Within DFT-r2SCAN, Ca10Si3O12(SO4)3F2 (P-6) is found to have an energy separation ΔE to the next valence band of 0.22 eV.